DFT results

Compound, Functional, Remark, Result
glassy Ta0.58Bi0.34Ti0.08O2.12, r²SCAN+rVV10, a learned potential made the glass, average BEC of Bi 4.39 e; average BEC of O -2.54 e; average BEC of Ta 6.07 e; average BEC of Ti 4.95 e
amorphous B50Y32Al18 oxide, r²SCAN+rVV10, a learned potential made the glass, average BEC of Al 2.79 e; average BEC of B 2.20 e; average BEC of O -1.84 e; average BEC of Y 3.67 e
amorphous Si56Al44 oxynitride with 9% N, r²SCAN+rVV10, a learned potential made the glass, average BEC of Al 2.74 e; average BEC of N -2.01 e; average BEC of O -1.73 e; average BEC of Si 3.15 e
glassy Al0.29Hf0.28Y0.22Zr0.21O1.745, r²SCAN+rVV10, a learned potential made the glass, average BEC of Al 2.93 e; average BEC of Hf 4.86 e; average BEC of O -2.34 e; average BEC of Y 3.85 e; average BEC of Zr 4.84 e
glassy Si0.63P0.25Y0.12O2.065, r²SCAN+rVV10, a learned potential made the glass, average BEC of O -1.64 e; average BEC of P 3.54 e; average BEC of Si 3.29 e; average BEC of Y 3.59 e
amorphous Si35Al28B20Mg17 oxide, r²SCAN+rVV10, a learned potential made the glass, average BEC of Al 2.70 e; average BEC of B 2.16 e; average BEC of Mg 2.04 e; average BEC of O -1.65 e; average BEC of Si 3.12 e
glassy Nb0.61Ti0.39O2.305, r²SCAN+rVV10, a learned potential made the glass, average BEC of Nb 6.29 e; average BEC of O -2.59 e; average BEC of Ti 5.46 e
amorphous Zr70Ti30 oxide, r²SCAN+rVV10, a learned potential made the glass, average BEC of O -2.61 e; average BEC of Ti 5.01 e; average BEC of Zr 5.34 e